Calculated properties

We ran DFT-PBEsol on B in an interstitial site at the commensurate RuAl(110)/low-quartz SiO2(0001) interface with O termination on the SiO2 side (solute coverage 1 atom per 1.26 nm², 10:6 coincidence cell, 0° rotation, SiO2 strained 1.1% and -1%) (remark: not checked against measurements; an idealized interface, with no sites tried inside the SiO2; the partner has distorted; a lower, rearranged form isn't counted; the interface was relaxed in a higher electronic state) and found that its E_seg at the most stable site, relative to a bulk RuAl interstitial site (negative = bound) is -1.23 eV.